[DFT-PBEsol] α-cristobalite SiO2(101) surface with 4.9 single silanol groups per nm², band of the Si-O stretch of OH bonded to Si (mixed with the motion of the slab's own bonds; one mode per cell) at the reacting site after the step O-MoCl3(OH)* + H2O → O-MoCl2(OH)2* + HCl (earlier: MoCl5 binds at O-H and loses Cl as HCl, then H2O replaces the grafted group's Cl with OH, releasing HCl), 1.6 nm² cell (remark: not checked against measurements; the product may have lower forms): IR intensity per cell from the dynamic dipole normal to the surface = 28 km/mol